Calculated properties

r2SCAN+rVV10 run on Fdd2 TiP2S6(110) on P42/mnm SnO2(110) finished: work of separation = 0.520 J/m², shortest distance across = 1.63 Å, interface dipole = -0.425 eV
HSE06 with r2SCAN's spin-orbit shift run on 1L-LaOI/1L-In2Se3-tet finished: calculated lower sheet's gap = 1.50 eV, calculated upper sheet's gap = 4.50 eV
r2SCAN+rVV10 run on Ru(0001)/HfSiO₄(100) finished: spacing = 1.96 Å
r2SCAN+rVV10 run on F-43m CdS(110)/Fm-3m NaI(100) finished: work of separation = 0.241 J/m², shortest distance across = 2.84 Å, interface dipole = 0.348 eV